First-principles data

At the DFT (PBEsol) level, Ni$_2$PdPt$_3$Fe$_2$ (Pmm2) shows a mean density of states in a window of roughly ±0.2 eV centred on E$_F$ of 0.919 states/eV per atom, a spin polarization near the Fermi level of -52.55 % and a max. atomic spin moment m$_s$ of 3.096 μ_B. According to DFT (PBE), Co$_3$ZrB$_2$ (P6/mmm) (+2% [11-20] uniaxial strain) has a mean density of states in a window of roughly ±0.2 eV centred on E$_F$ of 0.558 states/eV per atom and a uniaxial stress (tension positive) of 5.567 GPa.